DFT results

single Ag adatom at a type-A step edge (square microfacet) of Hf(0001) by RPBE (remark: the same calculation in r2SCAN+rVV10 missed its lab check on barriers; the program warned about an electronic state; the slab's magnetism may be an artefact) -> diffusion barrier for hopping along the lower step edge 0.244 eV
a single Al adatom at a B step (with a triangular microfacet), with Co in every second site of its edge, of Al(111) by r²SCAN+rVV10 (remark: this method missed its lab check on barriers; the adatom is metastable, as it's lower once it enters or rearranges the surface; the adatom is partly embedded, or the surface buckles under it; the slab's magnetism may be an artefact; the clean slab's structure differs between functionals; the added element's arrangement is assumed) -> diffusion barrier for hopping along the lower step edge 0.912 eV
single tungsten adatom at a close-packed step of Pd(100) by r²SCAN+rVV10 (remark: this method missed its lab check on barriers; the adatom is metastable, as it's lower once it enters or rearranges the surface; the slab's magnetism may be an artefact) -> diffusion barrier for hopping along the lower step edge 1.188 eV